Relaxed structures from a DFT study of the gas-phase ligand exchange HfH2F2 + BH3 → HfH3F + BH2F

They can include metastable forms and fragments. Learned potentials proposed many of the starting structures.

The reactants' complex (1 B, 2 F, 5 H and 1 Hf atoms, singlet), relaxed in ωB97X-D3(BJ):
9
pbc="F F F"
Hf 0.262 -0.655 0.71
F 0.835 -2.368 0.121
F 1.465 -0.03 2.041
H 0.185 -0.231 -1.381
H -1.293 -0.99 1.625
B -0.269 0.851 -0.946
H -1.242 0.518 -0.224
H 0.589 1.275 -0.141
H -0.531 1.629 -1.805
